{"compound": "BiYO3", "space_group": "C2/c", "method": "r²SCAN", "elastic constant (C44) [GPa]": 39.0, "elastic constant (C55) [GPa]": 47.8, "elastic constant (C66) [GPa]": 34.2, "elastic constant (C15) [GPa]": 5.1, "elastic constant (C25) [GPa]": 8.6, "elastic constant (C35) [GPa]": -1.4}
{"compound": "CaLa4Te5", "space_group": "I4/mmm", "method": "r²SCAN+rVV10", "interband ε2 (0.5 eV)": 29, "interband ε2 (0.75 eV)": 8.6, "interband ε2 (1 eV)": 4.1, "interband ε2 (1.25 eV)": 2.3, "interband ε2 (1.5 eV)": 2.5, "interband ε2 (2 eV)": 3.2}
{"compound": "ZrMnPd14", "space_group": "P4/mmm", "method": "r²SCAN", "nearest neighbours (Mn–Pd) [Å]": 2.77, "nearest neighbours (Pd–Pd) [Å]": 2.77, "nearest neighbours (Zr–Pd) [Å]": 2.77}
{"compound": "C17H10FN3O2", "space_group": "P-1", "method": "r²SCAN+rVV10 shifted to the HSE06 gap", "onset of direct absorption at 1 per μm [eV]": 3.11, "theoretical onset above band gap [eV]": 0.00, "onset of direct absorption at 10 per μm [eV]": 3.16, "direct absorption at 589 nm [per μm]": 0.00, "efficiency of an ideal solar cell 0.5 μm thick by direct absorption [%]": 3.4}